DFT results

Compound, Space group, Case, Method, Remark, E_f [eV/atom], experiment
CsVCl6, "C2/m, #12", -, rev-vdW-DF2, doubtful: it includes the strain energy of another functional's geometry, -1.5, -
V2MoPb, "Ama2, #40", -, DFT-LDA, doubtful: it includes the strain energy of another functional's geometry, 0.2, -
MnOBr, "Pmmn, #59", -, BEEF-vdW, -, -1.3, -
wurtzite-stannite Ag2HgSnSe4, -, -, r²SCAN, -, -0.3, -
AgAu2AsS4, "Pmn21, #31", -, MS1, doubtful: it includes the strain energy of another functional's geometry, 0.0, -
Li2O, P42/mnm, -, RPA@r2SCAN, -, -2.0, "Li2O (fluorite type, Fm-3m): formation enthalpy = -142.4 kcal/mol (298 K)"
MgSc2SiO6, "R-3, #148", -, HSE, -, -3.2, -
Sc4NiIn3, "P4/mmm, #123", magnetic ordering: ferromagnetic, r²SCAN, -, -0.5, -
Hf5TaNbC3, P3m1, -, r2SCAN-L, doubtful: it includes the strain energy of another functional's geometry, -0.5, -
FeIr2Al4, P42/mmc, -, r²SCAN, -, -0.7, -
CaLu2O4, Fd-3m, -, r²SCAN, -, -3.7, -
Ni2In-type Mn2Sn, -, magnetic ordering: ferromagnetic, r²SCAN, -, 0.0, -
Ta4Ir5As5, "I-4, #82", -, r²SCAN, -, -0.6, -
AgSb2PSe2, I-4m2, -, GGA-PBEsol, doubtful: it relaxed to a cell whose proportions differ from the given one's by over 8%, 0.1, -
HfZrTaO6, "Cmmm, #65", -, GGA-PBEsol, -, -3.2, -
ZrTi2Se6, C2/m, -, MS0, doubtful: it includes the strain energy of another functional's geometry, -1.3, -